r2SCAN+rVV10 predicts that K2MnZr2Se6 (C2/m) has an enthalpy of formation of -1.48 eV per atom.
r2SCAN gives calcium palladium silicide (Ca₃Pd₂Si₂) (Pbcm) an enthalpy of formation of -0.79 eV per atom.